When Be on Si's site next to Sc on Si's site in 4H-SiC [P63mc] (4H polytype, charge -1, C1 symmetry, atom: the defect's Be, with 4 C as neighbours) is calculated with r²SCAN (remark: the structure may be metastable in r2SCAN; the structure changed as it relaxed), the single-atom spring constant k_max along the stiffest direction with all other atoms clamped is 14.0 eV/Å², the self-force constant along the middle principal axis with the rest of the lattice frozen is 12.7 eV/Å² and the smallest eigenvalue of the on-site force-constant matrix with all other atoms held fixed is 7.34 eV/Å².